Formula & Symmetry & Functional & Result \\
\hline
LaYGa2 & P4/mmm & PET-OMat-S (machine-learned potential) & shear modulus (Hill average) 24.87 GPa; Young's modulus (Hill average) 65.31 GPa; elastic constant C11 69.37 GPa; elastic constant C12 53.59 GPa; elastic constant C13 50.13 GPa; elastic constant C33 77.85 GPa \\
Mg4Zn2CoNiF16 & P-1 & SevenNet-0 (machine-learned potential) & shear modulus (Hill average) 36.08 GPa; Young's modulus (Hill average) 94.81 GPa; highest zone-centre vibration of the computed cell 464.1 cm⁻¹; energy of mixing from Mg2ZnCoF8 and Mg2ZnNiF8 in the P-1 structure -0.817 meV/atom; Poisson's ratio (Hill average) 0.314; longitudinal speed of sound in a polycrystal 5.875 km/s \\
ZrRuCoAl & Imm2 & DFT-r2SCAN & shear modulus (Hill average) 107.5 GPa; Young's modulus (Hill average) 272.1 GPa; Poisson's ratio (Hill average) 0.265; longitudinal speed of sound in a polycrystal 6.507 km/s; transverse speed of sound in a polycrystal 3.678 km/s; elastic Debye temperature 499.1 K \\
rhombohedral Sr8Ir4CoPt3 & R3m, rhombohedral & SevenNet-l3i5 (machine-learned potential) & shear modulus (Hill average) 5.26 GPa; Young's modulus (Hill average) 14.33 GPa; elastic constant C11 73.56 GPa; elastic constant C12 50.55 GPa; elastic constant C13 2.22 GPa; elastic constant C33 5.39 GPa \\
monoclinic CoIrCu4In6 & C2/m, monoclinic & PET-OMat-S (machine-learned potential) & shear modulus (Hill average) 14.38 GPa; Young's modulus (Hill average) 41.07 GPa; highest zone-centre vibration of the computed cell 167.9 cm⁻¹; Poisson's ratio (Hill average) 0.428; longitudinal speed of sound in a polycrystal 3.419 km/s; transverse speed of sound in a polycrystal 1.210 km/s \\
tetragonal Y3RuAu2 & P4/mmm, tetragonal & PET-OMat-S (machine-learned potential) & shear modulus (Hill average) 36.02 GPa; Young's modulus (Hill average) 95.49 GPa; elastic constant C11 142.8 GPa; elastic constant C12 64.66 GPa; elastic constant C13 67.91 GPa; elastic constant C33 134.4 GPa \\
trigonal Nb6CN2 & P-31m, trigonal & PET-OMat-S (machine-learned potential) & shear modulus (Hill average) 96.70 GPa; Young's modulus (Hill average) 254.7 GPa; elastic constant C11 341.9 GPa; elastic constant C12 166.8 GPa; elastic constant C13 178.2 GPa; elastic constant C33 359.7 GPa \\
hexagonal Mg3Pd2Ag3 & P-62m, hexagonal & PET-OMat-S (machine-learned potential) & shear modulus (Hill average) 28.85 GPa; Young's modulus (Hill average) 76.85 GPa; elastic constant C11 126.5 GPa; elastic constant C12 66.73 GPa; elastic constant C13 55.22 GPa; elastic constant C33 92.24 GPa \\